* Zn4S2SeTe [Pmm2], -1% (010) biaxial strain: DFT-PBEsol (remark: without LO-TO splitting) ω_max(Γ) 305 cm-1
* ZrSiTe [P4/nmm], uniaxially strained by -3% along [110], zero transverse strain: PBE+D3(BJ) (remark: without LO-TO splitting) ω_max(Γ) 349 cm-1